DFT results

r2SCAN meta-GGA predicts that tetragonal Ir4PdIn5 (P4/mmm) has a Re ε_r at 633 nm wavelength of 0.03 and an imaginary part of the dielectric function at 633 nm of 12.

r2SCAN+rVV10 predicts that monoclinic K2LiPuCl6 (P21/c) has a separation of the two highest valence bands in the VBM spin channel of 0.00 eV and an energy separation between the spin-up and spin-down valence-band maxima of 2.60 eV.

r2SCAN+U+rVV10 shifted to the HSE06 gap predicts that trigonal Rb3KMn2Cl8 (P-3m1) has an index of refraction at 589 nm for light polarized perpendicular to the c-axis of 1.60 and a RI at 589 nm (along c) of 1.63.

r2SCAN meta-GGA predicts that Mg4Pd15Zn (P4/mmm) has an average Bader volume per Mg atom of 5.3 Å^3, an average Bader volume per Pd atom of 17.9 Å^3 and an average Bader volume per Zn atom of 11.2 Å^3.

r2SCAN+rVV10 gives monoclinic LaBi3Se6 (P21/m) a nearest-neighbour Bi–Se distance of 2.77 Å and a nearest-neighbour La–Se distance of 3.04 Å.

r2SCAN meta-GGA predicts that cubic Ni6Al2B (Fm-3m) has a reflectivity for light of wavelength 450 nm of 47 %, a reflectivity for light of wavelength 550 nm of 56 %, a reflectivity for light of wavelength 633 nm of 65 % and a reflectivity for light of wavelength 650 nm of 66 %.

r2SCAN shifted to the HSE06 gap gives monoclinic Ti2VSe4 (C2/m) an index of refraction at 589 nm for light polarized almost perpendicular to the ac-plane of 2.56, a n(589 nm) at 15° from c of 3.67 and a refractive index at 589 nm in a direction 40° from the a axis of 4.16.

r2SCAN meta-GGA predicts that orthorhombic RhPd5In2 (Pbam) has a principal EFG component V_zz at the Rh site of 1.70 ×10²¹ V/m², an EFG asymmetry (Rh) of 0.79, a principal EFG component V_zz at the In site of 1.08 ×10²¹ V/m², an EFG asymmetry (In) of 0.41, an In quadrupolar coupling constant C_Q (absolute value) of 20.2 MHz and a highest NQR transition frequency for In of 3.33 MHz.

r2SCAN+U gives orthorhombic Sr2MnNbO6 (Pnma) an energy above the convex hull of 0.0 meV per atom and a mass density of 5.53 g/cc.

r2SCAN meta-GGA gives orthorhombic SrPb2UO8 (Cmmm) a volume per atom of 15 Å³/atom.

r2SCAN shifted to the HSE06 gap predicts that La2SiO5 (P21/c) has a refractive index at 589 nm in a direction 22° from the a axis of 1.87, a refractive index n along [010] at λ = 589 nm of 1.87 and a n(589 nm) at 41° from c of 1.90. As measured, it has a refractive index of 1.875 (at 589 nm, greatest principal value).

r2SCAN meta-GGA gives Pt2AgZn (R-3m) an imaginary part of the dielectric constant due to interband transitions at 3 eV of 10 and an imaginary part of the dielectric constant due to interband transitions at 5 eV of 6.6.

r2SCAN+rVV10 gives monoclinic CsMnP2S7 (C2) a Drude plasma energy ħΩ_p of 0.55 eV, a root-mean-square Fermi velocity of 1.59 ×10⁵ m/s, an electrical resistivity times electron MFP of 275 ×10⁻¹⁶ Ω m², a min. plasma freq. of 0.19 eV, a highest plasma frequency ω_p in any direction of 0.66 eV and a ρλ product along the best axis of 193 ×10⁻¹⁶ Ω m².

r2SCAN+rVV10 predicts that monoclinic RbNCl (P21/c) has a distance between nearest nitrogen atoms of 1.09 Å and a nearest-neighbour Rb–Cl distance of 3.23 Å.

r2SCAN meta-GGA predicts that Pt2Al (Pmma) has a nearest-neighbour Pt–Al distance of 2.52 Å.

r2SCAN+rVV10 shifted to the HSE06 gap predicts that C8H12NO5PS2 (P21/m) has a direct-transition absorption onset at α = 1 × 10⁴ cm⁻¹ of 5.30 eV, a calculated excess of the optical onset over the energy gap of 0.03 eV, a direct-transition absorption onset at α = 10 × 10⁴ cm⁻¹ of 5.38 eV, a direct optical absorption coefficient α at λ = 589 nm of 0.00 per μm and an ideal solar cell efficiency η (thickness L = 0.5 μm, direct absorption) of 0.0 %.

r2SCAN+rVV10 gives trigonal NaAgReCl6 (P-31c) an electron occupation of the 4d subshell per silver atom of 9.9, an Ag 4d-band center vs. VBM (occupied states) of -2.11 eV, an electron occupation of the 5d subshell per rhenium atom of 5.0, a Re 5d-band center vs. VBM (occupied states) of -3.12 eV, an electron occupation of the 3p subshell per chlorine atom of 5.4 and a Cl 3p-band center vs. VBM (occupied states) of -3.08 eV.

r2SCAN+rVV10 predicts that rhombohedral YFe (R-3m) has a Bader partial charge averaged over Y sites of 1.24 e and a Bader partial charge averaged over Fe sites of -1.24 e.

r2SCAN meta-GGA predicts that tetragonal Ca2PtZn7 (P-4m2) has a distance between nearest zinc atoms of 2.48 Å, a nearest-neighbour Pt–Zn distance of 2.54 Å and a nearest-neighbour Ca–Zn distance of 3.13 Å.

r2SCAN meta-GGA predicts that K4Ac3CdO8 (C2/m) has a volume magnetization μ_0M of 0.038 T and a spin polarisation P(E_F) of -98 %.

r2SCAN shifted to the HSE06 gap gives rhombohedral LiSr3NbO6 (R-3c) an index of refraction at 589 nm for light polarized perpendicular to the c-axis of 1.98 and a RI at 589 nm (along c) of 1.99.

r2SCAN meta-GGA gives tetragonal Ta6NbRu (I4/mmm) a bulk modulus B_0 of 216 GPa.

r2SCAN+rVV10 predicts that monoclinic Sr3Se2I2 (C2/m) has a Bader partial charge averaged over Sr sites of 1.52 e, a Bader partial charge averaged over Se sites of -1.48 e and a Bader partial charge averaged over I sites of -0.80 e.

r2SCAN meta-GGA predicts that SrNi3Sn2 (P63/mmc) has a formation enthalpy of -0.3 eV per atom.